Computed values

When neutral V<sub>Li</sub> in NaLiNb<sub>2</sub>O<sub>6</sub> (R3) (40 atoms per supercell) is calculated with PBEsol, the average outward movement of the atoms coordinating the defect site is 0.116 angstrom and the maximum host-atom displacement Δr<sub>max</sub> is 0.154 angstrom.